At the HSE12s level, GaIr₂Ta (#139) shows an atomic volume of 14.8 Å³/atom.